{"formula": "interstitial C near the interface of SiO2 on 4H-SiC(11-20)", "case": "0.7 Å into the 4H-SiC from interface 2, bonded to 1 C + 3 Si at charge +2, bonded to 1 C + 3 Si at charge -2", "xc": "HSE", "remark": "one site in one model; includes a wider rearrangement of the stack; the defect moves or rebonds away from this site; not converged with the cell's size; its depth differs with its charge; this method missed its lab check", "effective correlation energy U (charge +1) [eV]": 0.80, "effective correlation energy U (charge 0) [eV]": 1.86}
{"formula": "m-ZrO₂", "case": "complex formed by Zr-site Ga and F at an interstitial site, charge -1, spin 1/2, about C1 symmetry, nucleus: Zr with 8 O at 2.05 to 2.36 Å, 2.22 Å from the atom with the most spin", "xc": "PBEsol on HSE06 geometries", "remark": "this charge is never the stable one; the isotropic part is numerically unsure by about 3 MHz; the isotropic part lacks core polarization", "isotropic ⁹¹Zr hyperfine coupling a [MHz]": 10.4}